First-principles data

| Crystal | Symmetry | System | Theory | Remark | Result |
|---|---|---|---|---|---|
| In-Ga-O in the amorphous phase (In:Ga at. ratio 1:2) | - | Ga atom (neighbours O at 1.84, 1.86, 1.88 and 1.91 Å; nearest metal In at 2.94 Å; 2.38 Å from the defect) at interstitial H (charge +1; as a hydroxyl; nearest metals Ga at 2.4 Å, Ga at 2.5 Å, In at 2.5 Å, Ga at 2.6 Å and In at 2.8 Å) | LAK on r2SCAN geometries | such values missed their lab check; a learned potential made the glass | ⁷¹Ga quadrupole coupling constant (C_Q) 27.6 MHz; EFG tensor asymmetry 0.39 |
| aqueous [Zn(NH2OH)3(H2O)3]²⁺ | - | octahedral, singlet, ligand bound by 1 O on N and 2 amine N, protonated at O on N ×2 and amine N; ligand, in any protonation state: hydroxylamine | ωB97M-V/SMD//B3LYP-D4 with 12 explicit outer waters | a structure keeps a stray imaginary mode | summed IAO partial charge of the outer waters 0.31 e |
| gaseous PdCpH⁻ | - | anion of: (cyclopentadienyl)hydridopalladium | ωB97M-V//ωB97X-D3(BJ) | - | spin multiplicity of the ground state 2 |
| trifluoroacetylacetone (enol) adsorbed on bare monoclinic HfO2(-111) | - | intact molecule, surface coverage 0.76 nm^-2 | r2SCAN+rVV10 | not checked against measurements; at best metastable, as a reacted form is lower in r2SCAN+rVV10 | adsorbate binding energy Eb (more negative = stronger binding) -2.27 eV |
| amorphous indium gallium zinc oxide with an atomic ratio of In:Ga:Zn = 2:1:2 | - | O atom (bonded to 3 In and 1 Zn; 3.00 Å from the defect) at an O vacancy with one H 2.2 Å away (charge -1; as H on metal; the missing O was bonded to 1 In and 3 Zn; the metals nearest to the vacant site are Zn at 1.5 Å, In at 1.9 Å, Zn at 2.4 Å, Zn at 2.5 Å and Zn at 3.7 Å) | DFT (r2SCAN) | not checked against measurements; a learned potential made the glass; metals trap two of the electrons, and in HSE06 such forms are almost never as stable as charge +1; without the cell's charged background, about 0.2 eV higher per unit of positive charge; with the core hole its sign may differ | initial-state O 1s binding energy relative to the average for oxygen in the defect-free film 0.08 eV; ΔEB(O 1s, initial state) with respect to the same site in the defect-free cell -0.07 eV |
| the reaction AlCl3F* → AlCl2F* + Cl* on Al/Ru-terminated RuAl(110) | - | - | rev-vdW-DF2 | - | transition-state Al–Cl bond length for the bond being broken 2.42 Å; TS imaginary mode frequency with a frozen slab (absolute value) 82 cm⁻¹; q_ads(TS), net Bader charge -0.66 e; E_ZPE(TS) − E_ZPE(IS) -0.02 eV |
| elementary step MoCl4* → MoCl3* + Cl* on O-covered Mo(321) with 10.8 preadsorbed O atoms per nm² | - | 1.11 nm² surface supercell | harmonic transition-state theory on RPBE//rev-vdW-DF2 | the layer rearranges into a higher form than its reference, and a lower one may exist; may be too fast, as any rise to the separated fragments isn't counted | base-10 logarithm of the reaction probability per incident gas molecule at 300 °C, if not blocked by the layer 0.0 |
| In-Zn-O in the amorphous phase (In:Zn at. ratio 2:1) | - | O atom (bonded to 2 In and 1 Zn; 2.85 Å from the defect) at an O vacancy (charge +2; the missing O was bonded to 3 In and 1 Zn; nearest metals Zn at 2.1 Å, In at 2.4 Å, In at 2.5 Å, In at 3.0 Å and Zn at 3.7 Å) | DFT (r2SCAN) | not checked against measurements; a learned potential made the glass; includes a lasting rearrangement of the glass; without the cell's charged background, about 0.2 eV higher per unit of positive charge; with the core hole its sign may differ | initial-state O 1s binding energy relative to the average for oxygen in the defect-free film -0.49 eV; ΔEB(O 1s, initial state) with respect to the same site in the defect-free cell -0.09 eV |
| amorphous Ga-Zn oxide (Ga:Zn = 1:5) | - | O atom (bonded to 1 Ga and 2 Zn; 1.89 Å from the defect) at interstitial H (charge +1; as a hydroxyl; nearest metals Zn at 2.4 Å, Zn at 2.6 Å, Zn at 3.1 Å, Ga at 3.1 Å and Zn at 3.1 Å) | DFT (r2SCAN) | not checked against measurements; a learned potential made the glass; without the cell's charged background, about 0.2 eV higher per unit of positive charge; with the core hole its sign may differ | initial-state O 1s binding energy relative to the average for oxygen in the defect-free film 0.18 eV; ΔEB(O 1s, initial state) with respect to the same site in the defect-free cell 0.38 eV |
| Al1 As8 Ga7 | F-43m | Al-site Ge (Ge_Al), ordered alloy | HSE06 + a hydrogenic model with r2SCAN's band mass | spin-orbit coupling matters here, and is left out; this method missed its lab check | trap level Et − Ev (+/0) 1.48 eV; donor ionization energy (+/0) 0.00 eV |
| Ga-Zn-O in the amorphous phase (Ga:Zn at. ratio 2:1) | - | O atom (bonded to 2 Ga and 1 Zn; 3.01 Å from the defect) at an O vacancy (charge +2; the missing O was bonded to 2 Ga and 1 Zn; nearest metals Zn at 1.9 Å, Ga at 1.9 Å, Ga at 3.0 Å, Zn at 3.3 Å and Ga at 3.5 Å) | DFT (r2SCAN) | not checked against measurements; a learned potential made the glass; without the cell's charged background, about 0.2 eV higher per unit of positive charge; with the core hole its sign may differ | initial-state O 1s binding energy relative to the average for oxygen in the defect-free film -0.27 eV; ΔEB(O 1s, initial state) with respect to the same site in the defect-free cell -0.12 eV |
| zinc-blende GaAs | F-43m | O on As's site next to S on As's site, charge +1, spin 1/2, about Cs symmetry, nucleus: O with 3 Ga at 2.01 Å, part of the defect, 3.01 Å from the atom with the most spin | hybrid DFT (HSE06) | this charge is never the stable one | ¹⁷O principal hyperfine coupling constant (smallest in magnitude) -77.7 MHz; ¹⁷O A-tensor eigenvalue of intermediate magnitude -77.9 MHz; ¹⁷O HFC principal value Aii (greatest in magnitude) -98.5 MHz; core-polarisation term of the isotropic ¹⁷O HFCC 4.25 MHz |
| an extra Tl atom in amorphous Al2O3 | - | charge +1, mean over cells | DFT (r2SCAN) | not checked against measurements; a learned potential made the glass; a lower path may be missing; the glass settles at the lowest site, which raises the barrier | energy barrier to migrate 10 Å from the most stable site 4.80 eV |
| monoclinic ZrO2 | - | defect pair of O-site C and Zr-site Ti (C_O–Ti_Zr), charge +1, spin 1/2, on the O site with 3 Zr at a mean 2.09 Å, about C1 symmetry, nucleus: Zr with 6 O at 2.04 to 2.28 Å and 1 C at 2.39 Å, 2.39 Å from the atom with the most spin | DD-PBE0 on HSE06 geometries | hardly checked against measurements for such a metal; this charge is never the stable one; the isotropic part is numerically unsure by about 3 MHz; the isotropic part lacks core polarization | isotropic hyperfine parameter a for zirconium-91 -11.5 MHz |
| zincblende SiGe | - | Si-site Ir (Ir_Si), ordered alloy, total magnetic moment 1 μB for q = 0 and 0 μB for q = -1 | hybrid DFT (HSE06) | the same atoms are lower as another defect; the spin is unsure; such values missed their lab check | Franck–Condon relaxation energy in charge state 0 after a vertical transition from charge state -1 0.20 eV; mean number of phonons emitted (Huang–Rhys factor) on relaxing in charge state 0 from the charge -1 geometry 15; effective phonon frequency ħΩ for charge state 0 in the 0/-1 configuration coordinate diagram 13 meV; Franck–Condon relaxation energy in charge state -1 after a vertical transition from charge state 0 0.18 eV; mean number of phonons emitted (Huang–Rhys factor) on relaxing in charge state -1 from the charge 0 geometry 15; effective phonon frequency ħΩ for charge state -1 in the 0/-1 configuration coordinate diagram 12 meV |
| a shorted capacitor of polar (Pca21) Hf0.5Zr0.5O2 (111) between Ru(0001) electrodes | - | 6 cation planes thick, ordered alloy, hcp Ru strained to fit the film, abrupt single-domain model, polarization counted from cubic fluorite, with Mo in place of all the outermost cations and 1 O added for each outermost cation at its top interface, polarized away from the top interface, at the interface that the polarization points away from | r2SCAN+rVV10 | not checked against measurements; the film reconstructed here | interlayer spacing between the last cation layer of the film and the first electrode layer 3.56 Å; first-layer buckling of the electrode 0.25 Å; area-normalized Bader charge of the adjacent half-electrode 5.45 e/nm²; avg. Bader charge, outermost film O -0.90 e; furthest extent of the film's oxygen beyond its last cation layer towards the electrode 2.51 Å |